Computed values

monoclinic InGa₃P₃Sb in #6, shear strain of +4.5% between the [010] and [100] directions by MACE-MPA-0 (machine-learned potential) (remark: without LO-TO splitting) → top zone-centre optical mode 327 cm-1
orthorhombic Y-Hf-Ti-Ir compound Y₂HfTi₃Ir₄ in #21 by PET-OMAD-S (machine-learned potential) (remark: without LO-TO splitting) → top zone-centre optical mode 316 cm-1